formula	symmetry	case	theory	result
BaMgSi	#129	V_Ba^0, barium chemical potential at its upper limit	r²SCAN	formation energy before relaxation 2.92 eV
Al4TiO8	C2/m	neutral Ti vacancy, Ti-rich	r²SCAN	formation energy before relaxation 17.52 eV; change in net magnetisation 2 μB
Cs2SnSe2S	C2/m	neutral S vacancy, S-rich	r2SCAN+rVV10	formation energy before relaxation 2.57 eV; change in net magnetisation 0.0 μB
Cu2HgSiS4	Pmn21	neutral Cu vacancy, Cu-rich	r²SCAN	formation energy before relaxation 0.70 eV